Calculated properties

- gaseous Si(O)HMe⁻, doublet, anion of: hydrido(methyl)oxosilicon: ωB97X-D3(BJ) Hirshfeld ρ_s of the terminal H at the central Si 0.07, Hirshfeld spin on the Me ligand 0.11
- gaseous SiHMe(OEt)2⁺, doublet, cation of: diethoxy(methyl)silane (DEMS): ωB97X-D3(BJ) Hirshfeld ρ_s of the terminal H at the central Si 0.07, Hirshfeld spin on the Me ligand 0.60, lowest Hirshfeld spin population on one ethoxo ligand 0.09, highest Hirshfeld spin population on one ethoxo ligand 0.10